Computed values

reaction Rh(acac)(cod)* → Rh(CH3C(O)CHC(CH2)O)(cod)* + H* on Rh(111) precovered with 2.5 CH3 per nm², 1.57 nm² cell, acac: acetylacetonate, cod: 1,5-cyclooctadiene by harmonic transition-state theory on r2SCAN+rVV10//rev-vdW-DF2 (remark: the same calculation in rev-vdW-DF2 missed its lab check on clean surfaces' barriers; the search may have missed a lower arrangement of the layer; any barrier to entering the layer is left out; the slab's lower magnetic state isn't used; may be too fast, as any rise to the separated fragments isn't counted) -> log10(reaction probability per collision from the gas) at 300 °C, site blocking by the layer ignored 0.0
reaction Ru(EtCp)2* → Ru(cyclo[C(CHCH3)CHCHCHCH])(EtCp)* + H* on Ru(0001) precovered with 7.5 O per nm², slab area 1.59 × 10⁻¹⁴ cm² per cell by harmonic transition-state theory on rev-vdW-DF2 (remark: this method missed its lab check on clean surfaces' barriers; the barrier may be too high, as the path starts above the reactants' lowest state; any barrier to entering the layer is left out; may be too fast, as any rise to the separated fragments isn't counted) -> log10(reaction probability per collision from the gas) at 300 °C, site blocking by the layer ignored -0.7